calcium palladium hydride (CaPd<sub>3</sub>H) (space group Pm-3m) by r2SCAN => atomic volume 14 Å^3/atom
zirconium iridium silicide (ZrIr<sub>2</sub>Si<sub>2</sub>) (space group I4/mmm) by r2SCAN => atomic volume 15 Å^3/atom